amorphous SiO2 (4.1 OH per nm²) that has undergone O-H* + MoOCl4 → O-MoOCl3* + HCl, H2 adsorbed, 1.45 nm² supercell by transition-state theory on r2SCAN+rVV10 (remark: not checked against measurements; one patch of a glass that a learned potential made; the slab has a lower form) -> base-10 logarithm of the Arrhenius A factor for non-dissociative desorption in s⁻¹ at 250 °C 11.3, log10 of the molecular desorption rate constant in s⁻¹ at 150 °C 12.1, log10 of the molecular desorption rate constant in s⁻¹ at 250 °C 12.0, log10 of the molecular desorption rate constant in s⁻¹ at 350 °C 11.8, log10 of the molecular desorption rate constant in s⁻¹ at 450 °C 11.7
hydroxylated monoclinic ZrO2(-111) with 4.5 bridging OH nm⁻², reaction O-H* + Ru(EtCp)2 → O-Ru(EtCp)* + EtCpH (Ru(EtCp)2 = bis(ethylcyclopentadienyl)ruthenium) at a full inhibitor layer of butylphosphonic acid (bound by BuPO3H2 + OH* → PC4H10O3* + H2O; 4.5 per nm²), less one molecule per cell,, 1.33 nm² supercell, gas pressure 10 Pa by transition-state theory on HSE06-D3(BJ)//r2SCAN+rVV10 (remark: not checked against measurements; from a constrained structure, not a true saddle; the final products' energy is unknown; the reference layer relaxed to a lower form; with estimated vibrations) -> base-10 logarithm of the per-site net rate in s⁻¹ at 150 °C, assuming no competing reactions -57.7, base-10 logarithm of the per-site net rate in s⁻¹ at 250 °C, assuming no competing reactions -47.1, base-10 logarithm of the per-site net rate in s⁻¹ at 350 °C, assuming no competing reactions -39.8
the reaction Al(C2H5)3* → Al(C2H5)2* + C2H5* on Al-terminated θ-CuAl2(001) precovered with 1.1 dmap per nm², 1.83 nm² cell, dmap: 1-dimethylamino-2-propoxide by harmonic transition-state theory on optB88-vdW//rev-vdW-DF2 (remark: the same calculation in rev-vdW-DF2 missed its lab check on clean surfaces' barriers; it may split as it lands; the saddle has no imaginary mode on a rigid slab; the saddle is mainly another motion than the bond's breaking; may be too fast, as any rise to the separated fragments isn't counted) -> log10(kf/s⁻¹) at 200 °C 8.7, log10(kf/s⁻¹) at 300 °C 9.3, log10(kf/s⁻¹) at 400 °C 9.7
C54-titanium disilicide, As atom occupying a Si lattice site complexed with a Si-site vacancy, ground-state configuration along the migration path by RPBE (remark: a rival form or path lies close; not checked against measurements) -> relaxation volume 1.3 Å3
polar o-Hf0.5Zr0.5O2 co-doped on the cation sublattice with Ba (6.25%) and Ta (12.5%), zero stress, single Hf13Zr13Ta4Ba2O64 SQS, single domain, axis 1 ∥ long axis, axis 3 ∥ P (fluorite reference) by r2SCAN meta-GGA (remark: not checked against measurements) -> stiffness coefficient C44 84 GPa, stiffness coefficient C55 71 GPa, stiffness coefficient C66 102 GPa
amorphous mixed oxide of indium, gallium and zinc in the atomic proportions 4:2:3, O atom (bonded to 2 In and 2 Ga; 3.41 Å from the defect) at an O vacancy holding two H (charge 0; as two H on metals; the missing O was bonded to 4 In; nearest metals In at 2.1 Å, In at 2.2 Å, In at 2.6 Å, In at 2.6 Å and In at 3.3 Å) by r2SCAN meta-GGA (remark: such values missed their lab check; a learned potential made the glass) -> ¹⁷O QCC (C_Q) -1.92 MHz, quadrupole asymmetry parameter η 0.71
amorphous indium zinc oxide with an atomic In:Zn ratio of 2:1, Zn atom (bonded to 4 O; 2.98 Å from the defect) at interstitial H (charge +1; as a hydroxyl; nearest metals In at 2.6 Å, In at 2.6 Å, Zn at 2.7 Å, Zn at 2.8 Å and Zn at 3.0 Å) by r2SCAN meta-GGA (remark: such values missed their lab check; a learned potential made the glass; includes a lasting rearrangement of the glass) -> electric quadrupole interaction constant C_Q(⁶⁷Zn) 23.2 MHz, quadrupole asymmetry parameter η 0.61
aluminum nitride (AlN) (No. 186), ordered alloy with iron at a site fraction x = 1/8 on the aluminum sublattice, hexagonal wurtzite, P3m1-symmetric Al7FeN8 cell with no net charge, stretched along [0001], free of lateral and shear stress by r2SCAN meta-GGA -> E_strain at tensile strain ε = 15% 226.7 meV/atom, E_strain at tensile strain ε = 17.5% 292.1 meV/atom